Simulation summary

Within DFT (PBEsol), MoPTi in Pmmn, no. 59 is found to have a phonon-limited resistivity at 300 K of 48 μΩ cm. Within r2SCAN meta-GGA, C₂Sc₂Ti in C2/c, no. 15 (in the Sc₂VC₂ lattice) (remark: doubtful) is found to have a phonon-limited resistivity at 300 K of 51 μΩ cm. Within DFT (PBEsol), CN₄Ta₃V₂ in P6̄m2, no. 187 is found to have a phonon-limited resistivity at 300 K of 32 μΩ cm. Within r2SCAN meta-GGA, Ag₂AlSr in R3m, no. 160 (in the SrAg₂Zn lattice) is found to have a phonon-limited resistivity at 300 K of 18 μΩ cm. GeSiVW in Pmm2, no. 25 (in the WTiSiGe lattice) was studied in DFT (PBEsol), where its phonon-limited resistivity at 300 K equals 26 μΩ cm. AgPd₂Sc in P4/mmm, no. 123 (in the ScPd₂Cu lattice) was studied in r2SCAN meta-GGA, where its phonon-limited resistivity at 300 K equals 11 μΩ cm. C54 TiSi2 in Fddd (+1.2% uniaxial strain along [001]) was studied in DFT (PBEsol), where its phonon-limited resistivity at 300 K equals 11 μΩ cm. As measured, unstrained TiSi2 (Fddd) has a resistivity of 15 μΩ cm (bulk). Within r2SCAN meta-GGA, LaPPt in I4₁md, no. 109 is found to have a phonon-limited resistivity at 300 K of 90 μΩ cm.